{"formula": "orthorhombic RhPt₂NiAl₄", "sg": "Cmmm", "xc": "PBEsol", "density of states within about 0.2 eV of the Fermi level [states/eV per atom]": 0.408}
{"formula": "hexagonal TiRu₆P₄", "sg": "P6̄m2", "xc": "PBEsol", "density of states within about 0.4 eV of the Fermi level [states/eV per atom]": 0.434, "shear modulus (Hill average) [GPa]": 92.65, "Young's modulus (Hill average) [GPa]": 249.6, "elastic constant C11 [GPa]": 412.8, "elastic constant C12 [GPa]": 222.5, "elastic constant C13 [GPa]": 198.7}